First-principles data

Compound & Case & Functional & Remark & Result \\
\hline
bare Co(0001) & reaction Pt(MeCp)Me3 → Pt(MeCp)Me2* + Me* (dissociative adsorption), 0.84 nm² cell & RPBE//r²SCAN+rVV10 & not checked against measurements & reactant adsorption energy (negative if bound) 0.51 eV; energy change on going from the separated reactants to the product 0.46 eV \\
Ge(100)-(2×1) with 0.5 ML SH and 0.5 ML H, one of each per dimer, every SH on the same side of the dimer row & reaction S-H* + SiH3(NiPr2) → S-SiH3* + HNiPr2 (first ligand exchange), 1.28 nm² cell & HSE06-D3(BJ)//r²SCAN+rVV10 & not checked against measurements & reactant adsorption energy (negative if bound) -0.66 eV; energy change on going from the separated reactants to the separated products -0.64 eV; ΔE$_{rxn}$ from the separated reactants to the adsorbed products, prior to desorption -1.14 eV; product desorption energy 0.50 eV \\
anatase TiO$_{2}$(001) surface hydroxylated with 4.7 singly coordinated (terminal) OH per nm² & reaction O-H* + Ti(OMe)4 → O-Ti(OMe)3* + MeOH (first ligand exchange), 1.28 nm² cell & RPBE//r²SCAN+rVV10 & not checked against measurements & reactant adsorption energy (negative if bound) 0.43 eV; energy change on going from the separated reactants to the separated products 0.18 eV; reaction energy ΔE, separated reactants → separated products, at the most favorable site found 0.17 eV; ΔE$_{rxn}$ from the separated reactants to the adsorbed products, prior to desorption 0.79 eV; product desorption energy -0.61 eV \\
bare (110)-oriented rutile GeO$_{2}$ surface & etch step CH3F(g) → CH3 (on 1 O) + F (on 1 Ge) (CH3F breaking its C-F bond), 1.07 nm² cell & rev-vdW-DF2//r²SCAN+rVV10 & not checked against measurements; sensitive to the slab's thickness & E$_{ads}$ of the reactant (negative if bound) -0.66 eV; E$_{rxn}$ (product minus isolated reactants) -1.73 eV \\